Calculated properties

indium(III) nitride, (10-10) surface plane, film 6.2 angstroms in thickness
functional: revPBE+D3(BJ)
ionization energy: 5.02 eV